Computed values

Within r2SCAN, MgSnN2 (R3m) (remark: doubtful) is found to have a formation energy from the elements of -0.36 eV per atom. Ta4Al3 (P6/mmm) was studied in r2SCAN+SOC, where its formation energy from the elements equals -0.26 eV per atom. Within HSE06, LiCu6Ge (P-6m2) (remark: doubtful: it includes the strain energy of another functional's geometry) is found to have a formation energy from the elements of -0.05 eV per atom. Ni2AuSn (I4/mmm) was studied in PET-OMat-S (machine-learned potential), where its formation energy from the elements equals -0.11 eV per atom. Within HSE06, AgAlS2 (Pna2_1) is found to have a formation energy from the elements of -0.91 eV per atom. In2Al3AsBi4 (R3m) was studied in PET-OMAD-S (machine-learned potential), where its formation energy from the elements equals 0.06 eV per atom. Ta2CN (Amm2) was studied in vdW-DF-cx, where its formation energy from the elements equals -0.82 eV per atom. Within r2SCAN, Li2PbSe2 (P-3m1) is found to have a formation energy from the elements of -1.12 eV per atom. Within HSE06, In3Au4Sn (Im-3m) (remark: doubtful: it includes the strain energy of another functional's geometry) is found to have a formation energy from the elements of -0.05 eV per atom. Lu3ScTe3O4 (Amm2) was studied in r2SCAN, where its formation energy from the elements equals -2.72 eV per atom. ZrNbAl6 (Cmmm) was studied in MACE-MPA-0 (machine-learned potential), where its formation energy from the elements equals -0.45 eV per atom. ZrPd2 (I4/mmm) was studied in MACE-MPA-0 (machine-learned potential), where its formation energy from the elements equals -0.76 eV per atom. Within PBEsol, LaRh2B2C (I4/mmm) is found to have a formation energy from the elements of -0.61 eV per atom. Within HSE06, HfZr4Ag (P4/mmm) (remark: doubtful: it includes the strain energy of another functional's geometry) is found to have a formation energy from the elements of 0.01 eV per atom. Within r2SCAN+D3(BJ)-ATM, Ti3PtZn2 (P-3m1) is found to have a formation energy from the elements of -0.43 eV per atom. Within r2SCAN-L, Y2AgSn (Fm-3m) is found to have a formation energy from the elements of -0.52 eV per atom. Within LDA, TiNiIn (P6_3/mmc) is found to have a formation energy from the elements of -0.33 eV per atom. Within vdW-DF2, ScNaTe2 (P-3m1) is found to have a formation energy from the elements of -1.27 eV per atom. Within PBEsol+D3(BJ), Mg2SSe (I-42d) (remark: doubtful: it includes the strain energy of another functional's geometry) is found to have a formation energy from the elements of -1.33 eV per atom. LaMnCoP2 (I-4m2) was studied in PET-OMat-S (machine-learned potential), where its formation energy from the elements equals -1.03 eV per atom. TaWTi2C4 (Pmm2) was studied in LAK, where its formation energy from the elements equals -0.14 eV per atom. Within TM, Y2ZrIn2 (Immm) (remark: doubtful: it includes the strain energy of another functional's geometry) is found to have a formation energy from the elements of -0.34 eV per atom. Within MS1, Ti2VC2 (R-3m) is found to have a formation energy from the elements of -0.64 eV per atom. CdIr2Sn2 (P-3m1) was studied in MS0, where its formation energy from the elements equals -0.11 eV per atom.